Computed values

tetragonal Co2LaB2 (space group I4/mmm, No. 139) by r²SCAN -> magnetic moment 0.00 μB per atom
tetragonal CrGeO4 (space group I4_1md, No. 109) by r2SCAN+U -> volume per atom 9.4 Å³/atom